Computed values

crystal	space group	system	functional	remark	result
Si2CGe	P3m1	P_{C}, 1/9 substitution	PBE	-	density of electronic states g(E) within roughly 0.4 eV on either side of the Fermi level 0.160 states/eV per atom
CrMoN2	P6_3/mmc	Ti_{Mo}, 25% Ti substitution	PBEsol	-	density of electronic states g(E) within roughly 0.4 eV on either side of the Fermi level 0.578 states/eV per atom
cubic LuCu5	-	Zn_{Cu} (16-fold site), 1/20 substitution	r²SCAN	-	density of electronic states g(E) within roughly 0.4 eV on either side of the Fermi level 0.458 states/eV per atom
Be2YN2Br	P-6m2	Va_{N}^{0}, periodic cell with 24 atoms	r²SCAN	doubtful	density of electronic states g(E) within roughly 0.4 eV on either side of the Fermi level 0.223 states/eV per atom
Zr4VC5	R-3m	B_{C} (site 2 of 3), 6.67% B substitution	PBEsol	-	density of electronic states g(E) within roughly 0.4 eV on either side of the Fermi level 0.325 states/eV per atom
ZrTi5N6	P-3m1	-	PBEsol	-	density of electronic states g(E) within roughly 0.4 eV on either side of the Fermi level 0.384 states/eV per atom
Ge2Si3C3Sn2	Cm	-	PBEsol	-	density of electronic states g(E) within roughly 0.4 eV on either side of the Fermi level 0.095 states/eV per atom
In3GaN3As	Pm	-	WC	-	density of electronic states g(E) within roughly 0.4 eV on either side of the Fermi level 0.115 states/eV per atom
1T-platinum(IV) selenide	-	Bi_{Se}, 1/18 substitution	GFN1-xTB (tight binding)	-	density of electronic states g(E) within roughly 0.4 eV on either side of the Fermi level 0.355 states/eV per atom
NbTaTi2Si4	Pmmm	Va_{Ti}^{0} (next to 8 Si and 4 Ta), periodic cell with 32 atoms	PBEsol	-	density of electronic states g(E) within roughly 0.4 eV on either side of the Fermi level 0.512 states/eV per atom
Si4CGe3	P1	-	PBE	-	density of electronic states g(E) within roughly 0.4 eV on either side of the Fermi level 0.097 states/eV per atom
ordered Hf0.6Zr0.4N	C2/m	Sn_{Hf} (site 2 of 2), 1/9 substitution	r²SCAN	-	density of electronic states g(E) within roughly 0.4 eV on either side of the Fermi level 0.282 states/eV per atom
W2MoGe2Si4	Fmm2	V substituting for W (next to 2 Ge and 8 Si), 1 in 6	optB88-vdW	-	density of electronic states g(E) within roughly 0.4 eV on either side of the Fermi level 0.228 states/eV per atom
WVS4	Amm2	neutral antisite vanadium on the W sublattice, (10-10)-oriented, in-plane biaxial strain of -3%, supercell size 24 atoms	r²SCAN+rVV10	-	density of electronic states g(E) within roughly 0.4 eV on either side of the Fermi level 0.283 states/eV per atom; spin polarisation near the Fermi level -25.28 %; total spin moment ms of the cell 3.707 μ_B; largest local magnetic moment (spin contribution) 0.817 μ_B
BaPb3	R-3m	-	MS2	-	density of electronic states g(E) within roughly 0.4 eV on either side of the Fermi level 0.503 states/eV per atom
Co3Ni4Cu3	P3m1	Pd substituting for Ni (site 3 of 4), 25% Pd	r²SCAN+rVV10	-	density of electronic states g(E) within roughly 0.4 eV on either side of the Fermi level 0.782 states/eV per atom; spin polarisation near the Fermi level -58.47 %; total spin moment ms of the cell 7.625 μ_B; largest local magnetic moment (spin contribution) 2.033 μ_B